Computed values

At the r2SCAN on r2SCAN+rVV10 geometries level, a Cl atom (bonded to Ta, and to Hf of the surface) of intact adsorbed TaCl5 on a-HfO₂ with OH coverage of 6.7 nm⁻² (surface concentration Γ = 0.84 nm⁻²) (remark: one small patch, and a learned potential made the glass; a bond of the surface opens) shows an initial-state Bader charge of Cl (no core hole) of -0.66 e, a q_Bader(Cl) with the core hole (hole charge included) of 0.03 e and a number of electrons gained by the adsorbate on core-hole formation from Bader analysis, which overestimates the charge transfer of 0.15.

At the r2SCAN+rVV10 level, the band of the C-C stretch of CH bonded to two C (mixed with the bend of CH bonded to two C; the 2nd highest in wavenumber of 4 such; one mode per cell) at the reacting site after the step O-H* + SiPh(OMe)3 → O-SiPh(OMe)2* + MeOH on a-SiO₂ surface at a coverage of 4.1 OH/nm² (cell area 1.5 nm²) (remark: such values missed their lab check in r2SCAN+rVV10; one small patch, and a learned potential made the glass; the product may have lower forms) shows a harmonic vibrational frequency of 1363 cm⁻¹.

According to r2SCAN with half a core hole, an O atom (neighbours Ga at 1.86 Å (which has 4 O), In at 2.09 Å (5 O), In at 2.14 Å (6 O)) in a-InGaZnO₄ (pristine, quenched model 8, 1 eV broadening, energies calibrated against the measured ZnO peak) (remark: such values missed their lab check; a learned potential made the glass) has an O K-edge onset energy (σ = 0.25 Mb) of 531.46 eV, an E_centroid (O K-edge XAS, 528–548 eV) of 538.92 eV, an O K-edge XANES peak energy (peak 1 of 3) of 533.3 eV, an O K-edge XAS peak position (peak 2 of 3) of 538.5 eV and an O K-edge XAS peak energy E_peak (3rd of 3) of 540.8 eV.

At the HISS + transition-state theory with r2SCAN prefactors level, vacant O site in amorphous Ga–Zn oxide (Ga:Zn = 1:2) (average of all samples) (remark: a learned potential made the glass; not checked against measurements) shows a log10 of the defect diffusivity in cm²/s, charge +2, 100 °C of -22.6, a log10 of the defect diffusivity in cm²/s, charge +2, 200 °C of -18.1, a log10 of the defect diffusivity in cm²/s, charge +2, 300 °C of -15.1 and a log10 of the defect diffusivity in cm²/s, charge +2, 400 °C of -13.0.

According to r2SCAN+rVV10, B-doped rutile TiO₂ with 2 B replacing Ti and 1 O vacancy per 8 formula units (space group P1, fully optimized lattice, most stable atomic arrangement found) (remark: not checked against measurements; the rutile cell is probably only metastable) has a mean titanium–ligand distance of 1.917 Å, a shortest Ti–X bond (X = any bonded atom) of 1.761 Å, an ECN of Ti of 5.1, a largest deviation of Ti from its ideal lattice site of 0.41 Å, a mean boron–ligand distance of 1.380 Å and a shortest B–X bond (X = any bonded atom) of 1.361 Å.

According to PBEsol on r2SCAN+rVV10 geometries, a freestanding (011)-oriented monoclinic ZrO₂ (P21/c) thin film with a thickness of 8 cation layers (1 NH₃ adsorbed on each surface per 38 Å² cell) (remark: not checked against measurements; sensitive to the arrangement of H) has a magnitude of the vacuum-level step across the film of 0.01 eV.

According to HSE06 on r2SCAN+rVV10 geometries, Mg/Hf co-doped rocksalt Al₀.₆₇Sc₀.₃₃N with 2.08% Mg and 2.08% Hf on the cation sites (zero pressure, one Al₃₀Sc₁₆HfMgN₄₈ SQS) (remark: this method missed its lab check) has a calculated bandgap energy (counting any defect levels) of 2.4 eV.

At the r2SCAN+rVV10 level, the reaction Hf(NMe2)4 → C8H23HfN4* + H* (by C-H scission; Hf(NMe2)4 = tetrakis(dimethylamido)hafnium) at a full inhibitor layer of N,N-dimethylaniline (bound by PhNMe2 → C8H10N* + ½ H2; 1.9 per nm²), less one molecule per cell, on bare Ru(0001) (1.57 nm² cell) (remark: not checked against measurements) shows a transition-state energy relative to the separated reactants of -2.11 eV, an activation barrier from the adsorbed state of 0.38 eV, a transition-state energy difference between the inhibited and uninhibited surfaces (inhibited − uninhibited, each at its best site) of 1.46 eV and an E(adsorbed products) − E(separated reactants) of -2.79 eV.